We ran WC on IrCoZn2 (P4/mmm, tetragonal) and found that its density of states within about 0.2 eV of the Fermi level is 1.224 states/eV per atom, its mean Fermi velocity is 2.628 10⁵ m/s, its spin polarisation near the Fermi level is -66.18 % and its largest spin moment on one atom is 1.025 μB.
We ran HSE06 on Ti2Nb2IrCu (P4/mmm, tetragonal) (lattice parameters set to Zr2Ti2IrCu values) and found that its density of states within about 0.2 eV of the Fermi level is 0.767 states/eV per atom.
We ran vdW-DF-C09 on Nb3Pt2 (P63/mmc) and found that its density of states within about 0.2 eV of the Fermi level is 0.913 states/eV per atom.
When LiGe2 (R-3m, rhombohedral) (uniaxial [0001] strain of +3%) is calculated with r2SCAN, the density of states within about 0.2 eV of the Fermi level is 0.344 states/eV per atom, the mean Fermi velocity is 6.822 10⁵ m/s, the energy relative to the unstrained cell is 2.555 meV/atom and the uniaxial stress, positive in tension is 1.596 GPa.
When CsCoS2 (Immm, orthorhombic) is calculated with PBEsol, the density of states within about 0.2 eV of the Fermi level is 0.683 states/eV per atom, the spin polarisation near the Fermi level is -34.66 % and the largest spin moment on one atom is 0.444 μB.
We ran BEEF-vdW on Sc4Ir2Zn (R-3m, rhombohedral) and found that its density of states within about 0.2 eV of the Fermi level is 0.746 states/eV per atom.
When NbAu7 (Fm-3m, cubic) is calculated with LDA (remark: doubtful: a missing or small moment may come from starting with too little spin, or none), the density of states within about 0.2 eV of the Fermi level is 1.164 states/eV per atom.
We ran r2SCAN+SOC on Sc5Pb4 (C2/m, monoclinic) and found that its density of states within about 0.2 eV of the Fermi level is 0.648 states/eV per atom.